DFT results

- Pt2Au2Cu3 [P-1], (010) surface, 10.7 Å film: hybrid DFT (HSE06) (remark: doubtful) work function 5.09 eV
- NiCoFe [Pnma], (001) surface plane, 3.7 Å thick: PBEsol+DMFT largest lasting moment of a d shell in the paramagnet 2.766 μB, largest instantaneous moment of a d shell 2.900 μB
- Ge5S2Se2Te [Cm], (010) surface plane, 3.9 Å thick: DFT (PBEsol) surface energy 0.25 J/m²
- Sn4MgTe5 [C2/m], substitutional Pb impurity at the Sn site (site 2 of 2), 1/12 substitution: DFT (r2SCAN) (remark: doubtful: it includes the strain energy of another functional's geometry) substitution energy -0.50 eV
- CuAg2Mg, (100) slab, ~10 Å slab cut parallel to {110} of the tetragonal parent structure, with Au occupying the outermost Ag sites: DFT (LDA) work function 4.54 eV
- CuIrRu, (101) slab, roughly 10 angstroms thick: hybrid DFT (HSE06) density of states within about 0.2 eV of the Fermi level 0.661 states/eV per atom
- CdPb2SeTe2 [P3m1], (11-20) surface plane, 4.4 Å thick: DFT (r2SCAN) surface energy 0.16 J/m²
- GaInSe3 [Cmc2_1]: PET-OMat-S+D3(BJ) (machine-learned potential) lowest optical phonon at the zone centre (negative if imaginary) 30.13 cm⁻¹
- RuB [I4_1md], (110) surface plane, 4.0 Å thick: optPBE-vdW density of states within about 0.2 eV of the Fermi level 0.629 states/eV per atom
- Sc6As4SeS [C2]: hybrid DFT (HSE06) calculated band gap 0.00 eV
- AgScTe2O8 [Cmmm], (010) surface plane, 10.7 Å thick: DFT (r2SCAN) (remark: doubtful: the gap is so narrow that the bands may be crossed or inverted) calculated smallest direct gap 0.115 eV
- Sc3MgN [P1], neutral vacant Sc site (site 2 of 6), 30-site supercell, all Δμ = 0 relative to the elemental phases: DFT (PBEsol) defect formation energy 3.30 eV
- Zn2AgPd8 [C2/m], (100) surface plane, 19.6 Å thick: DFT (r2SCAN) work function 4.71 eV
- Zn4Ni5Ir [P4/mmm], (110) surface plane, 7.4 Å thick: TM work function 4.78 eV
- TiS2I2, 2D form: hybrid DFT (HSE06) ionization potential 6.44 eV
- CaCu2O3 [Pmmn], Rh substituting for Cu, 12.5% Rh: DFT (PBEsol) density of states within about 0.4 eV of the Fermi level 0.436 states/eV per atom
- Ga8P3As2Sb3 [P3m1], neutral Ga-on-Sb antisite defect (site 3 of 3), 48-site supercell, all Δμ = 0 relative to the elemental phases: DFT (r2SCAN) (remark: doubtful) defect formation energy 0.70 eV
- cubic BiRb3, (110) surface plane, 12.6 Å thick: DFT (PBEsol) electron affinity 2.41 eV
- VNb4TaN6 [R3], substitutional Ti impurity at the vanadium site, 1/4 substitution: DFT (PBEsol) density of states within about 0.4 eV of the Fermi level 0.261 states/eV per atom
- Na3B20 [Cmmm], neutral vacant B site (site 2 of 6), supercell size: 46 atoms: v2-sregTM density of states within about 0.4 eV of the Fermi level 0.069 states/eV per atom
- ZrHfSSe3 [Cm], 2D form, layer count 3: r2SCAN+D3(BJ) (remark: doubtful) electron affinity 5.19 eV
- AlFeMnNb [F-43m]: DFT (r2SCAN) lattice constant a 6.144 Å
- C15 Cr2Ti, substitutional Lu impurity at the Ti site, 1/8 substitution: hybrid DFT (HSE06) density of states within about 0.4 eV of the Fermi level 0.468 states/eV per atom
- Bi2Ti6N, (0001) slab, ≈14-Å-thick layer with the outermost Bi substituted by Sb, indices in the ordered crystal's lattice basis: BEEF-vdW (remark: doubtful: the cells may be in different spin or electronic states, so their differences needn't come from the stated change) density of states within about 0.2 eV of the Fermi level 1.212 states/eV per atom